{"formula": "monoclinic Sb2O2(SO4)", "sg": "C2, No. 5", "xc": "the Bethe-Salpeter equation (on r2SCAN's bands)", "Bethe-Salpeter binding energy Eb of the first singlet exciton [eV]": 0.883, "energy separation from S1 to the first bright excitonic state [meV]": 0.000, "offset above S1 of the lowest singlet exciton that is not optically dark [meV]": 0.000, "total oscillator strength of the lowest bright exciton [per nm³]": 5.76, "oscillator strength of the first bright exciton along its strongest polarization direction [per nm³]": 17.3, "singlet–triplet exchange splitting of the lowest exciton [meV]": 793.3}
{"formula": "trigonal Na2SrO2", "sg": "P-3m1, No. 164", "xc": "the Bethe-Salpeter equation (on r2SCAN's bands)", "Bethe-Salpeter binding energy Eb of the first singlet exciton [eV]": 0.556, "energy separation from S1 to the first bright excitonic state [meV]": 0.000, "total oscillator strength of the lowest bright exciton [per nm³]": 2.74, "oscillator strength of the first bright exciton along its strongest polarization direction [per nm³]": 4.1}
{"formula": "Sb2O3", "sg": "Cmc21", "xc": "the Bethe-Salpeter equation (on r2SCAN's bands)", "Bethe-Salpeter binding energy Eb of the first singlet exciton [eV]": 0.313, "energy separation from S1 to the first bright excitonic state [meV]": 0.000, "total oscillator strength of the lowest bright exciton [per nm³]": 0.75, "oscillator strength of the first bright exciton along its strongest polarization direction [per nm³]": 2.2, "singlet–triplet exchange splitting of the lowest exciton [meV]": 322.4}
{"formula": "trigonal InRhCl6", "sg": "P312, No. 149", "xc": "the Bethe-Salpeter equation (on r2SCAN's bands)", "Bethe-Salpeter binding energy Eb of the first singlet exciton [eV]": 1.896, "energy of the first bright exciton relative to the lowest singlet [meV]": 1476, "total oscillator strength of the lowest bright exciton [per nm³]": 0.25, "oscillator strength of the first bright exciton along its strongest polarization direction [per nm³]": 0.4, "singlet–triplet exchange splitting of the lowest exciton [meV]": 411.9}